Computed values

V_As near the Al2O3/As-terminated In0.5Ga0.5As(001) interface, d = 1.1 Å into In0.5Ga0.5As, interface 1: upper As-term. In0.5Ga0.5As(001)/Al2O3 by HSE06 hybrid DFT (remark: one site in one model; one charge is only metastable; this method missed its lab check) -> transition level above valence band of In0.5Ga0.5As (+3/+2) 0.54 eV, transition level above valence band of In0.5Ga0.5As (+2/+1) -0.21 eV, transition level above valence band of In0.5Ga0.5As (+1/0) 0.94 eV, transition level above valence band of In0.5Ga0.5As (0/-1) 1.06 eV